substitutional Al_Si in the a-SiO2-based stack between TiN(001) electrodes, O excess 1.7 nm⁻², 2.1 Å from the outermost atomic plane of the electrode at interface 1, coordinated by 1 N and 3 O, 8.6×10¹³ cm⁻² by LAK (remark: one site in one model; not checked against measurements) → formation energy at the electrode's Fermi level (against fcc Al and Si) -1.66 eV
Al on Ta's site in a stack of monoclinic HfO2(001) between TaC(001) electrodes, in the electrode's outer plane at interface 1, at a site bonded to 5 C + 1 O, 7.5×10¹³ per cm² by LAK (remark: one site in one model; includes another atom's leaving its site; not checked against measurements) → formation energy at the electrode's Fermi level (against fcc Al and bcc Ta) 1.74 eV
vacant O site in a stack of non-crystalline Al2O3 between Mo(110) contacts, 2.5 Å from the outermost atomic plane of the electrode at interface 2, coordinated by 2 Al and 1 Mo, 8.9×10¹³ cm⁻² by DFT-PBEsol (remark: one site in one model; not checked against measurements) → E_f(EF,electrode) relative to molecular O2 5.32 eV, gettering energy of this site's O into interior interstitial sites of the electrode (negative = favorable) 4.52 eV, relocation energy of oxygen from this site to the nearest interface (negative if favorable) 1.50 eV
N vacancy in a stack of orthorhombic Hf0.5Zr0.5O2 between TiN(111) electrodes with 5.6 more O per nm², 1.1 Å deep in the electrode from interface 1, site with 6 Ti nearest neighbours, areal density 6.3×10¹³ cm⁻² by DFT (r2SCAN) (remark: one site in one model; not checked against measurements) → E_f(EF,electrode) relative to molecular N2 3.59 eV